## RuCo4Ni (010) surface (Amm2), d_slab = 7.5 Å
LDA results
electronic density of states near the Fermi level (within about 0.2 eV): 1.561 states/eV per atom
spin polarisation of the electronic states near the Fermi level: -33.89 %
maximum spin magnetic moment on a single atom: 1.884 μ_B

## Mg4PtCu (I422), (100) surface, 9.6 Å film
optB88-vdW results
electronic density of states near the Fermi level (within about 0.2 eV): 0.406 states/eV per atom

## PtNi3Cu2Al4 (P3m1)
r²SCAN results
electronic density of states near the Fermi level (within about 0.2 eV): 0.498 states/eV per atom

## CaLa2P (R-3m)
HISS+SOC results
electronic density of states near the Fermi level (within about 0.2 eV): 1.147 states/eV per atom
Fermi-surface average of v_F: 2.240 10⁵ m/s